PBEsol gives ordered CdSiAs₀.₅P₁.₅ (No. 5) a speed of sound (shear waves, polycrystal) of 2.972 km s⁻¹ and an elastic-constant Debye temperature T_D of 354.8 K.
PBEsol predicts that ordered K₂Sn₀.₅Ge₀.₅SeTe (No. 6) has a speed of sound (shear waves, polycrystal) of 1.444 km s⁻¹ and an elastic-constant Debye temperature T_D of 144.7 K.
PBEsol gives Mn1 Rh4 Ta3 (No. 139) a speed of sound (shear waves, polycrystal) of 2.668 km s⁻¹ and an elastic-constant Debye temperature T_D of 362.6 K.
PBEsol gives Hf1 N3 Nb1 V1 (No. 149) a speed of sound (shear waves, polycrystal) of 4.194 km s⁻¹ and an elastic-constant Debye temperature T_D of 635.4 K.
HSE06 gives Al1 In1 Mg1 Sc1 (No. 47) a speed of sound (shear waves, polycrystal) of 3.537 km s⁻¹ and an elastic-constant Debye temperature T_D of 425.9 K.
SevenNet-l3i5 (machine-learned potential) gives C4 Hf1 Nb3 Ta4 (No. 1) a speed of sound (shear waves, polycrystal) of 2.722 km s⁻¹ and an elastic-constant Debye temperature T_D of 373.2 K.
PBEsol gives Ca1 Hf2 Mg1 O6 (No. 44) a speed of sound (shear waves, polycrystal) of 3.561 km s⁻¹ and an elastic-constant Debye temperature T_D of 514.1 K.
LDA predicts that ordered Cs₀.₂₅Rb₀.₅K₀.₂₅I (No. 65) has a speed of sound (shear waves, polycrystal) of 1.360 km s⁻¹ and an elastic-constant Debye temperature T_D of 128.4 K.
optPBE-vdW predicts that Na2 S2 Sc1 Se2 Y1 (No. 10) has a speed of sound (shear waves, polycrystal) of 2.923 km s⁻¹ and an elastic-constant Debye temperature T_D of 337.8 K.
PBEsol gives Ti3PdAg2 (P4/mmm) a speed of sound (shear waves, polycrystal) of 2.496 km s⁻¹ and an elastic-constant Debye temperature T_D of 332.4 K.
PBEsol gives Cd1 Mg1 O4 V1 (No. 8) a speed of sound (shear waves, polycrystal) of 2.901 km s⁻¹ and an elastic-constant Debye temperature T_D of 422.4 K.
PBEsol gives ordered Mg₀.₂₅Zn₀.₇₅S₀.₇₅Te₀.₂₅ (No. 31) a speed of sound (shear waves, polycrystal) of 2.449 km s⁻¹ and an elastic-constant Debye temperature T_D of 291.5 K.
PBEsol gives ordered Ga₀.₄Al₀.₆P₀.₄As₀.₆ (No. 160) a speed of sound (shear waves, polycrystal) of 3.365 km s⁻¹ and an elastic-constant Debye temperature T_D of 398.6 K.
N12 gives H2 Li2 O1 S1 (No. 31) a speed of sound (shear waves, polycrystal) of 3.153 km s⁻¹ and an elastic-constant Debye temperature T_D of 474.4 K.
MACE-MPA-0 (machine-learned potential) predicts that HfIn5Pt4 (C2/m) has a speed of sound (shear waves, polycrystal) of 1.710 km s⁻¹ and an elastic-constant Debye temperature T_D of 208.3 K.
PBEsol predicts that Nb1 Ni1 (No. 11) has a speed of sound (shear waves, polycrystal) of 2.776 km s⁻¹ and an elastic-constant Debye temperature T_D of 387.0 K.